Simulation summary

SnNiCo2 (space group No. 216) by LDA → formation energy from the elements 0.02 eV atom⁻¹
MgCd2ZnS4 (space group R3m) by GGA-PBEsol → formation energy from the elements -0.85 eV atom⁻¹
B2Al2N3P (space group No. 25) by PET-OMAD-S (machine-learned potential) → formation energy from the elements -0.70 eV atom⁻¹
Sc3In2GaN6 (space group C2/m) by PET-OMAD-S (machine-learned potential) → formation energy from the elements -0.95 eV atom⁻¹
TiLaO3 (space group No. 164) by MACE-MPA-0+D3(BJ) (machine-learned potential) → formation energy from the elements -3.12 eV atom⁻¹
PtCs2Si2 (space group No. 164) by GGA-PBEsol → formation energy from the elements -0.01 eV atom⁻¹
Pb3SeO6 (space group No. 11) by LDA (remark: doubtful: it includes the strain energy of another functional's geometry) → formation energy from the elements -1.24 eV atom⁻¹
ordered Sn0.75Ge0.25O (space group No. 8) by LDA (remark: doubtful: it includes the strain energy of another functional's geometry) → formation energy from the elements -1.20 eV atom⁻¹